Calculations on the attack of two HF molecules in water that cleaves the Mo–O bond of MoO₂(OH)-OMoO₂OH (a molecular model of MoO₃) (with 3 extra waters treated explicitly, 1 mol L⁻¹ preassembled etchant, metal first coordinates the incoming group) with ωB97M-V/SMD//B3LYP-D4 (remark: this method missed its lab check; the metal has fewer neighbors than in many solids, so may react far more easily than its film; the metal may hold too few waters; ωB97M-V's barriers on metals are below measured ones; forms with a further bridge, which can be much lower, were left out) yield a ΔE‡_elec(gas) contribution to ΔG‡ (25 °C) of -11.1 kJ mol⁻¹, a solvation contribution to the Gibbs free energy of activation (implicit solvent, 25 °C) of -22.5 kJ mol⁻¹, a ZPE contribution to ΔG‡ at 25 °C of 11.6 kJ mol⁻¹, a thermal enthalpy term ΔH‡_therm of the Gibbs energy of activation at 25 °C of -3.6 kJ mol⁻¹ and an entropic barrier −TΔS‡ at 25 °C of 64.9 kJ mol⁻¹.

With ωB97M-V/SMD//B3LYP-D4, we obtain for the aqueous reaction of [Ga(OH)₃-NH₂]⁻, a cluster representing GaN in basic solution, with OH⁻ to cleave the Ga-N bond (reactants plus 3 explicit H2O, etchant conc. 1 M, hydrolysis route) (remark: this method missed its lab check; continuum solvation is poor at so high a charge; the metal has fewer neighbors than in many solids, so may react far more easily than its film; the metal may hold too few waters; ωB97M-V's barriers on metals are below measured ones) a ΔE‡_elec(gas) contribution to ΔG‡ (25 °C) of 279.4 kJ mol⁻¹, a solvation contribution to the Gibbs free energy of activation (implicit solvent, 25 °C) of -339.5 kJ mol⁻¹, a ZPE contribution to ΔG‡ at 25 °C of 17.2 kJ mol⁻¹, a thermal enthalpy term ΔH‡_therm of the Gibbs energy of activation at 25 °C of -4.5 kJ mol⁻¹ and an entropic barrier −TΔS‡ at 25 °C of 61.6 kJ mol⁻¹.

Calculations on the aqueous cleavage of the Sn-O bond of Sn(OH)3-OIn(OH)2(H2O) (a cluster model of an oxide of In, Ga, Zn or Sn, such as IGZO or ITO) by HCl (with 3 extra waters treated explicitly, 1 mol L⁻¹ preassembled etchant, metal first coordinates the incoming group) with ωB97M-V/SMD//B3LYP-D4 (remark: this method missed its lab check; the metal has fewer neighbors than in many solids, so may react far more easily than its film; the metal may hold too few waters; ωB97M-V's barriers on metals are below measured ones; forms with a further bridge, which can be much lower, were left out) yield a ΔE‡_elec(gas) contribution to ΔG‡ (25 °C) of 79.1 kJ mol⁻¹, a solvation contribution to the Gibbs free energy of activation (implicit solvent, 25 °C) of -20.5 kJ mol⁻¹, a ZPE contribution to ΔG‡ at 25 °C of 2.1 kJ mol⁻¹, a thermal enthalpy term ΔH‡_therm of the Gibbs energy of activation at 25 °C of -3.1 kJ mol⁻¹ and an entropic barrier −TΔS‡ at 25 °C of 5.9 kJ mol⁻¹.

With ωB97M-V/SMD//B3LYP-D4, we obtain for the aqueous cleavage of the Si-O bond of Si(OH)3-OSi(OH)3 (a cluster model of SiO2) by water (3 further explicit waters, in pure water, associative path) (remark: this method missed its lab check) a ΔE‡_elec(gas) contribution to ΔG‡ (25 °C) of -15.9 kJ mol⁻¹, a solvation contribution to the Gibbs free energy of activation (implicit solvent, 25 °C) of 29.7 kJ mol⁻¹, a ZPE contribution to ΔG‡ at 25 °C of 14.8 kJ mol⁻¹, a thermal enthalpy term ΔH‡_therm of the Gibbs energy of activation at 25 °C of -7.1 kJ mol⁻¹ and an entropic barrier −TΔS‡ at 25 °C of 60.5 kJ mol⁻¹.

Calculations on aqueous-phase Si–Br cleavage through HF attack on a Si(SiH₃)₃–Br cluster representing silicon after halogen etching (no further explicit waters, etchant at 1 mol/L, direct path with no adduct) with ωB97M-V/SMD//B3LYP-D4 (remark: this method missed its lab check) yield a ΔE‡_elec(gas) contribution to ΔG‡ (25 °C) of 106.4 kJ mol⁻¹, a solvation contribution to the Gibbs free energy of activation (implicit solvent, 25 °C) of 10.0 kJ mol⁻¹, a ZPE contribution to ΔG‡ at 25 °C of 2.1 kJ mol⁻¹, a thermal enthalpy term ΔH‡_therm of the Gibbs energy of activation at 25 °C of -1.7 kJ mol⁻¹ and an entropic barrier −TΔS‡ at 25 °C of 31.9 kJ mol⁻¹.

Calculations on the aqueous cleavage of the Si-Br bond of Si(SiH3)3-Br (a cluster model of silicon after a halogen's etch) by NH3 (3 further explicit waters, etchant at 1 mol/L, associative path) with ωB97M-V/SMD//B3LYP-D4 (remark: this method missed its lab check) yield a ΔE‡_elec(gas) contribution to ΔG‡ (25 °C) of -21.8 kJ mol⁻¹, a solvation contribution to the Gibbs free energy of activation (implicit solvent, 25 °C) of 3.6 kJ mol⁻¹, a ZPE contribution to ΔG‡ at 25 °C of 6.8 kJ mol⁻¹, a thermal enthalpy term ΔH‡_therm of the Gibbs energy of activation at 25 °C of 1.9 kJ mol⁻¹ and an entropic barrier −TΔS‡ at 25 °C of 50.0 kJ mol⁻¹.

Calculations on Si-H bond cleavage in Si(GeH₃)₂(OH)-H (SiGe cluster model) by aqueous HF₂⁻ (plus 3 explicit H2O, etchant conc. 1 M, proceeding associatively) with ωB97M-V/SMD//B3LYP-D4 (remark: this method missed its lab check) yield a ΔE‡_elec(gas) contribution to ΔG‡ (25 °C) of -59.8 kJ mol⁻¹, a solvation contribution to the Gibbs free energy of activation (implicit solvent, 25 °C) of 74.2 kJ mol⁻¹, a ZPE contribution to ΔG‡ at 25 °C of 2.4 kJ mol⁻¹, a thermal enthalpy term ΔH‡_therm of the Gibbs energy of activation at 25 °C of -2.3 kJ mol⁻¹ and an entropic barrier −TΔS‡ at 25 °C of 58.1 kJ mol⁻¹.

With ωB97M-V/SMD//B3LYP-D4, we obtain for the aqueous cleavage of the Si-C bond of Si(CH2SiH3)(OH)2-CH2SiH3 (a cluster model of SiC or SiCO) by water (helped by H2PO4⁻) (3 further explicit waters, etchant at 1 mol/L, dissociative path) (remark: this method missed its lab check) a ΔE‡_elec(gas) contribution to ΔG‡ (25 °C) of 57.4 kJ mol⁻¹, a solvation contribution to the Gibbs free energy of activation (implicit solvent, 25 °C) of 44.9 kJ mol⁻¹, a ZPE contribution to ΔG‡ at 25 °C of -2.5 kJ mol⁻¹, a thermal enthalpy term ΔH‡_therm of the Gibbs energy of activation at 25 °C of -1.7 kJ mol⁻¹ and an entropic barrier −TΔS‡ at 25 °C of 58.7 kJ mol⁻¹.